Computed values

r²SCAN gives SrAg2GeO4 in #23 (remark: elastically unstable) a crystal density of 6.22 g cm⁻³.

r²SCAN predicts that USeS in #62 has a crystal density of 8.66 g cm⁻³.

r²SCAN gives Y3ZnN in #62 a crystal density of 5.41 g cm⁻³.

r²SCAN predicts that Mg3Sn2O7 in Cmc21 has a crystal density of 5.30 g cm⁻³.